Calculated properties

Within DFT (r2SCAN), tetragonal HfRu4Sn3 (I4/mmm) is found to have an unscreened Drude plasma frequency ħω_p of 2.51 eV, a minimum principal-axis bare plasma energy ħω_p,min of 2.09 eV, a lowest volume plasmon energy E_p of 19.56 eV, a solar-weighted absorptance of an optically thick sample of 52 %, a light transmittance τ_v of a 10 nm layer of 23 % and a width of the energy range where the principal components of Re ε differ in sign of 0.00 eV.

Within DFT (r2SCAN), monoclinic Sr2Au8Bi (C2/m) is found to have an unscreened Drude plasma frequency ħω_p of 4.15 eV, a minimum principal-axis bare plasma energy ħω_p,min of 3.71 eV, a lowest volume plasmon energy E_p of 9.47 eV, a LSPR quality factor −ε′/ε″ (λ = 633 nm) of 0.54, a solar-weighted absorptance of an optically thick sample of 35 % and a light transmittance τ_v of a 10 nm layer of 29 %.

Within r²SCAN+rVV10, tetragonal Y5Sb4Te (I4/m) is found to have an unscreened Drude plasma frequency ħω_p of 3.27 eV, a lowest volume plasmon energy E_p of 0.88 eV, a spectral width of the transmission window above the plasmon of 0.12 eV, a solar-weighted absorptance of an optically thick sample of 62 %, a light transmittance τ_v of a 10 nm layer of 36 % and a width of the energy range where the principal components of Re ε differ in sign of 0.00 eV.

Within DFT (r2SCAN), cubic RhPdCuGa (F-43m) is found to have an unscreened Drude plasma frequency ħω_p of 5.28 eV, a lowest volume plasmon energy E_p of 14.22 eV, a LSPR quality factor −ε′/ε″ (λ = 633 nm) of 0.01, a solar-weighted absorptance of an optically thick sample of 42 %, a light transmittance τ_v of a 10 nm layer of 24 % and an average interband contribution to Im(ε) in the 800–2500 nm range of 24.

Within DFT (r2SCAN), MgInSi (P21/m) is found to have an unscreened Drude plasma frequency ħω_p of 5.00 eV, a minimum principal-axis bare plasma energy ħω_p,min of 2.52 eV, a lowest volume plasmon energy E_p of 13.03 eV, a solar-weighted absorptance of an optically thick sample of 38 %, a light transmittance τ_v of a 10 nm layer of 20 % and a width of the energy range where the principal components of Re ε differ in sign of 0.21 eV.

rhombohedral FrAmS2 (R-3m) was studied in r²SCAN+rVV10, where its unscreened Drude plasma frequency ħω_p equals 1.25 eV, its minimum principal-axis bare plasma energy ħω_p,min equals 0.35 eV, its lowest volume plasmon energy E_p equals 18.36 eV, its solar-weighted absorptance of an optically thick sample equals 82 %, its light transmittance τ_v of a 10 nm layer equals 73 % and its width of the energy range where the principal components of Re ε differ in sign equals 0.13 eV.

Within DFT (r2SCAN), MgZrNi (Cmcm) is found to have an unscreened Drude plasma frequency ħω_p of 3.83 eV, a minimum principal-axis bare plasma energy ħω_p,min of 2.81 eV, a lowest volume plasmon energy E_p of 14.00 eV, a LSPR quality factor −ε′/ε″ (λ = 633 nm) of 0.36, a solar-weighted absorptance of an optically thick sample of 40 % and a light transmittance τ_v of a 10 nm layer of 26 %.

orthorhombic NaIrIn3 (Cmmm) was studied in DFT (r2SCAN), where its unscreened Drude plasma frequency ħω_p equals 3.99 eV, its minimum principal-axis bare plasma energy ħω_p,min equals 3.27 eV, its lowest volume plasmon energy E_p equals 12.37 eV, its solar-weighted absorptance of an optically thick sample equals 42 %, its light transmittance τ_v of a 10 nm layer equals 23 % and its width of the energy range where the principal components of Re ε differ in sign equals 0.00 eV.

monoclinic La2AuZn2 (C2/m) was studied in DFT (r2SCAN), where its unscreened Drude plasma frequency ħω_p equals 2.53 eV, its minimum principal-axis bare plasma energy ħω_p,min equals 2.19 eV, its lowest volume plasmon energy E_p equals 12.15 eV, its LSPR quality factor −ε′/ε″ (λ = 633 nm) equals 0.56, its solar-weighted absorptance of an optically thick sample equals 36 % and its light transmittance τ_v of a 10 nm layer equals 31 %.

Within DFT (r2SCAN), rhombohedral Sc4Ru3Ge (R-3m) is found to have an unscreened Drude plasma frequency ħω_p of 3.94 eV, a minimum principal-axis bare plasma energy ħω_p,min of 3.70 eV, a lowest volume plasmon energy E_p of 13.15 eV, a LSPR quality factor −ε′/ε″ (λ = 633 nm) of 0.06, a solar-weighted absorptance of an optically thick sample of 44 % and a light transmittance τ_v of a 10 nm layer of 32 %.

Within DFT (r2SCAN), hexagonal YCu3Au2 (P6/mmm) is found to have an unscreened Drude plasma frequency ħω_p of 6.00 eV, a minimum principal-axis bare plasma energy ħω_p,min of 4.97 eV, a lowest volume plasmon energy E_p of 5.62 eV, a LSPR quality factor −ε′/ε″ (λ = 633 nm) of 0.74, a solar-weighted absorptance of an optically thick sample of 31 % and a light transmittance τ_v of a 10 nm layer of 41 %.

tetragonal Y2MgPd3Al4 (P-4m2) was studied in DFT (r2SCAN), where its unscreened Drude plasma frequency ħω_p equals 5.04 eV, its minimum principal-axis bare plasma energy ħω_p,min equals 2.95 eV, its lowest volume plasmon energy E_p equals 14.22 eV, its LSPR quality factor −ε′/ε″ (λ = 633 nm) equals 1.1, its solar-weighted absorptance of an optically thick sample equals 32 % and its light transmittance τ_v of a 10 nm layer equals 48 %.

Within DFT (r2SCAN), orthorhombic RuCuZn3 (Cmcm) is found to have an unscreened Drude plasma frequency ħω_p of 4.39 eV, a minimum principal-axis bare plasma energy ħω_p,min of 4.00 eV, a lowest volume plasmon energy E_p of 14.03 eV, a LSPR quality factor −ε′/ε″ (λ = 633 nm) of 0.12, a solar-weighted absorptance of an optically thick sample of 41 % and a light transmittance τ_v of a 10 nm layer of 29 %.

Within DFT (r2SCAN), orthorhombic LaAuGe2 (Cmcm) is found to have an unscreened Drude plasma frequency ħω_p of 3.54 eV, a minimum principal-axis bare plasma energy ħω_p,min of 2.73 eV, a lowest volume plasmon energy E_p of 13.00 eV, a LSPR quality factor −ε′/ε″ (λ = 633 nm) of 0.09, a solar-weighted absorptance of an optically thick sample of 40 % and a light transmittance τ_v of a 10 nm layer of 25 %.

tetragonal La2Rh5Zn2Bi (P4/mbm) was studied in DFT (r2SCAN), where its unscreened Drude plasma frequency ħω_p equals 3.50 eV, its minimum principal-axis bare plasma energy ħω_p,min equals 2.90 eV, its lowest volume plasmon energy E_p equals 11.03 eV, its solar-weighted absorptance of an optically thick sample equals 47 %, its light transmittance τ_v of a 10 nm layer equals 23 % and its width of the energy range where the principal components of Re ε differ in sign equals 0.00 eV.

cubic Ca3Rh4Si4 (I-43m) was studied in DFT (r2SCAN), where its unscreened Drude plasma frequency ħω_p equals 2.49 eV, its lowest volume plasmon energy E_p equals 14.18 eV, its solar-weighted absorptance of an optically thick sample equals 45 %, its light transmittance τ_v of a 10 nm layer equals 37 % and its average interband contribution to Im(ε) in the 800–2500 nm range equals 42.

tetragonal Pt2ZnAl (P4/mmm) was studied in DFT (r2SCAN), where its unscreened Drude plasma frequency ħω_p equals 7.45 eV, its minimum principal-axis bare plasma energy ħω_p,min equals 6.29 eV, its lowest volume plasmon energy E_p equals 18.35 eV, its LSPR quality factor −ε′/ε″ (λ = 633 nm) equals 0.51, its solar-weighted absorptance of an optically thick sample equals 36 % and its light transmittance τ_v of a 10 nm layer equals 41 %.

orthorhombic Ti5Rh6Pd (Immm) was studied in DFT (r2SCAN), where its unscreened Drude plasma frequency ħω_p equals 2.71 eV, its minimum principal-axis bare plasma energy ħω_p,min equals 2.42 eV, its lowest volume plasmon energy E_p equals 10.64 eV, its solar-weighted absorptance of an optically thick sample equals 43 %, its light transmittance τ_v of a 10 nm layer equals 17 % and its width of the energy range where the principal components of Re ε differ in sign equals 0.00 eV.

Within DFT (r2SCAN), orthorhombic NiRhGe2 (Pmc2_1) is found to have an unscreened Drude plasma frequency ħω_p of 3.54 eV, a minimum principal-axis bare plasma energy ħω_p,min of 2.59 eV, a lowest volume plasmon energy E_p of 19.61 eV, a solar-weighted absorptance of an optically thick sample of 48 %, a light transmittance τ_v of a 10 nm layer of 21 % and a width of the energy range where the principal components of Re ε differ in sign of 0.00 eV.

Within DFT (r2SCAN), monoclinic Rh5CuIn6 (P2/m) is found to have an unscreened Drude plasma frequency ħω_p of 4.73 eV, a minimum principal-axis bare plasma energy ħω_p,min of 3.83 eV, a lowest volume plasmon energy E_p of 12.23 eV, a LSPR quality factor −ε′/ε″ (λ = 633 nm) of 0.13, a solar-weighted absorptance of an optically thick sample of 43 % and a light transmittance τ_v of a 10 nm layer of 37 %.

Within DFT (r2SCAN), tetragonal Ba2YPt4Sn3 (P-4m2) is found to have an unscreened Drude plasma frequency ħω_p of 3.35 eV, a minimum principal-axis bare plasma energy ħω_p,min of 2.27 eV, a lowest volume plasmon energy E_p of 12.05 eV, a LSPR quality factor −ε′/ε″ (λ = 633 nm) of 0.52, a solar-weighted absorptance of an optically thick sample of 46 % and a light transmittance τ_v of a 10 nm layer of 43 %.

Within DFT (r2SCAN), tetragonal Sr2AuGa7 (P4mm) is found to have an unscreened Drude plasma frequency ħω_p of 4.87 eV, a minimum principal-axis bare plasma energy ħω_p,min of 3.41 eV, a lowest volume plasmon energy E_p of 13.27 eV, a LSPR quality factor −ε′/ε″ (λ = 633 nm) of 0.13, a solar-weighted absorptance of an optically thick sample of 37 % and a light transmittance τ_v of a 10 nm layer of 20 %.

Within DFT (r2SCAN), tetragonal BaNbRuAs2 (I-4m2) is found to have an unscreened Drude plasma frequency ħω_p of 2.64 eV, a minimum principal-axis bare plasma energy ħω_p,min of 1.01 eV, a lowest volume plasmon energy E_p of 11.70 eV, a solar-weighted absorptance of an optically thick sample of 55 %, a light transmittance τ_v of a 10 nm layer of 35 % and a width of the energy range where the principal components of Re ε differ in sign of 0.00 eV.

Within DFT (r2SCAN), orthorhombic TiPt2Cu (Pmmn) is found to have an unscreened Drude plasma frequency ħω_p of 4.68 eV, a minimum principal-axis bare plasma energy ħω_p,min of 3.34 eV, a lowest volume plasmon energy E_p of 23.77 eV, a solar-weighted absorptance of an optically thick sample of 41 %, a light transmittance τ_v of a 10 nm layer of 15 % and a width of the energy range where the principal components of Re ε differ in sign of 0.00 eV.

tetragonal LiZrPd (P4/nmm) was studied in DFT (r2SCAN), where its unscreened Drude plasma frequency ħω_p equals 3.64 eV, its minimum principal-axis bare plasma energy ħω_p,min equals 3.31 eV, its lowest volume plasmon energy E_p equals 10.45 eV, its solar-weighted absorptance of an optically thick sample equals 41 %, its light transmittance τ_v of a 10 nm layer equals 19 % and its width of the energy range where the principal components of Re ε differ in sign equals 0.00 eV.

LaRh2GeP (P4/nmm) was studied in DFT (r2SCAN), where its unscreened Drude plasma frequency ħω_p equals 3.77 eV, its minimum principal-axis bare plasma energy ħω_p,min equals 2.44 eV, its lowest volume plasmon energy E_p equals 16.19 eV, its LSPR quality factor −ε′/ε″ (λ = 633 nm) equals 0.07, its solar-weighted absorptance of an optically thick sample equals 45 % and its light transmittance τ_v of a 10 nm layer equals 37 %.

Within DFT (r2SCAN), monoclinic Ca3Au8Si3 (C2/m) is found to have an unscreened Drude plasma frequency ħω_p of 4.26 eV, a minimum principal-axis bare plasma energy ħω_p,min of 3.44 eV, a lowest volume plasmon energy E_p of 12.16 eV, a LSPR quality factor −ε′/ε″ (λ = 633 nm) of 0.41, a solar-weighted absorptance of an optically thick sample of 36 % and a light transmittance τ_v of a 10 nm layer of 29 %.

Within DFT (r2SCAN), tetragonal Co2HfGa (P4/mmm) is found to have an unscreened Drude plasma frequency ħω_p of 3.73 eV, a minimum principal-axis bare plasma energy ħω_p,min of 3.60 eV, a lowest volume plasmon energy E_p of 17.62 eV, a solar-weighted absorptance of an optically thick sample of 52 %, a light transmittance τ_v of a 10 nm layer of 23 % and a width of the energy range where the principal components of Re ε differ in sign of 0.00 eV.

tetragonal Ca3Mg2Al (P4/mmm) was studied in DFT (r2SCAN), where its unscreened Drude plasma frequency ħω_p equals 4.88 eV, its minimum principal-axis bare plasma energy ħω_p,min equals 4.67 eV, its lowest volume plasmon energy E_p equals 10.54 eV, its LSPR quality factor −ε′/ε″ (λ = 633 nm) equals 0.57, its solar-weighted absorptance of an optically thick sample equals 32 % and its light transmittance τ_v of a 10 nm layer equals 37 %.

Within DFT (r2SCAN), orthorhombic Sc2AgSi3 (Fmmm) is found to have an unscreened Drude plasma frequency ħω_p of 2.81 eV, a minimum principal-axis bare plasma energy ħω_p,min of 2.60 eV, a lowest volume plasmon energy E_p of 16.11 eV, a solar-weighted absorptance of an optically thick sample of 47 %, a light transmittance τ_v of a 10 nm layer of 23 % and a width of the energy range where the principal components of Re ε differ in sign of 0.00 eV.

Within DFT (r2SCAN), tetragonal Ru3Ir5 (I-4m2) is found to have an unscreened Drude plasma frequency ħω_p of 9.01 eV, a minimum principal-axis bare plasma energy ħω_p,min of 8.44 eV, a LSPR quality factor −ε′/ε″ (λ = 633 nm) of 0.58, a solar-weighted absorptance of an optically thick sample of 21 %, a light transmittance τ_v of a 10 nm layer of 8 % and a width of the energy range where the principal components of Re ε differ in sign of 0.00 eV.

Within DFT (r2SCAN), Ba2Pt3Zn6 (P-62m) is found to have an unscreened Drude plasma frequency ħω_p of 4.55 eV, a minimum principal-axis bare plasma energy ħω_p,min of 4.46 eV, a lowest volume plasmon energy E_p of 10.84 eV, a LSPR quality factor −ε′/ε″ (λ = 633 nm) of 0.59, a solar-weighted absorptance of an optically thick sample of 37 % and a light transmittance τ_v of a 10 nm layer of 30 %.